crystal & case & theory & result \\
\hline
ligand-exchange pathway from HfH$_{3}$Cl + SiH$_{4}$ to HfH$_{4}$ + SiH$_{3}$Cl in the gas phase & - & ωB97X-D3(BJ) & first reactant's reacting Hf–Cl bond length 2.32 Å; MBO of the reacting Hf–Cl bond in reactant 1 1.15; Hirshfeld charge of Hf in the first reactant 0.72 e; reacting Si-H bond distance in reactant 2 1.48 Å; MBO of the reacting Si–H bond in reactant 2 0.96; Hirshfeld charge at the Si center of the second reactant 0.29 e \\
ligand-exchange pathway from HfF$_{4}$ + SiCl(CH$_{3}$)$_{3}$ to HfClF$_{3}$ + SiF(CH$_{3}$)$_{3}$ in the gas phase & - & ωB97X-D3(BJ) & length of the newly formed Hf–Cl bond in the first product 2.34 Å; Mayer bond order (MBO) of the newly formed Hf–Cl bond in the first product 1.08; Hirshfeld partial charge on the Hf atom of the first product 0.96 e; Si-F distance (new bond, second product) 1.62 Å; MBO(Si–F) for the new bond in the second product 1.07; Hirshfeld partial charge q(Si) in the second product 0.45 e \\
gas-phase ligand-exchange TS for HfCl$_{4}$ + BBr$_{3}$ → HfBrCl$_{3}$ + BBr$_{2}$Cl & step 1 of the 2-step path with 2S+1 = 1 & ωB97X-D3(BJ) & length of the Hf–Cl bond that is cleaved in the reaction 2.41 Å; Hf–Cl Mayer BO (bond cleaved in the reaction) 0.88; length of the B–Br bond that is cleaved in the reaction 1.98 Å; B–Br Mayer BO (bond cleaved in the reaction) 1.03; separation of the hafnium and bromine atoms between which the reaction forms a bond 2.86 Å; Mayer bond index of the Hf-Br bond that the reaction creates 0.38 \\
ligand-exchange pathway from HfHCl$_{3}$ + BH$_{3}$ to HfH$_{2}$Cl$_{2}$ + BH$_{2}$Cl in the gas phase & - & ωB97X-D3(BJ) & first reactant's reacting Hf–Cl bond length 2.32 Å; MBO of the reacting Hf–Cl bond in reactant 1 1.16; Hirshfeld charge of Hf in the first reactant 0.66 e; reacting B-H bond distance in reactant 2 1.20 Å; MBO of the reacting B–H bond in reactant 2 0.98; Hirshfeld charge at the B center of the second reactant 0.18 e \\